First-principles data

[DFT (PBEsol)] tetragonal Cs₂FeBrF₆ [I4/mmm], [110] axis strained uniaxially by +1.2%: volume per atom = 20.0 Å3/atom